Calculated properties

- tetragonal SNF [#114], under 2 GPa: HSE06+D3(BJ) calculated band gap 4.75 eV
- tetragonal CaYPd₄Si₂P₂ [#99], uniaxial [110] strain of +3%: DFT (LDA) density of states within about 0.2 eV of the Fermi level 0.404 states/eV per atom, energy relative to the unstrained cell 4.330 meV/atom, uniaxial stress, positive in tension 2.619 GPa